First-principles data

compound & space group & method & E$_f$ [eV atom⁻¹] \\
\hline
RbLiZnS$_2$ & I-4m2 & PBEsol & -1.16 \\